Calculated properties

r2SCAN predicts that Ru₇Lu₄Ge₆ (Im3̄m) has a mean Bader atomic volume of lutetium of 13.2 Å^3, a mean Bader atomic volume of ruthenium of 17.9 Å^3 and a mean Bader atomic volume of germanium of 16.9 Å^3. r2SCAN+rVV10 gives C17H21NO (P-1) an effective hole mass along a direction 5° from the a axis of 1.2 m_e and an effective mass of holes at 8° to the ac-plane normal of 9.5 m_e.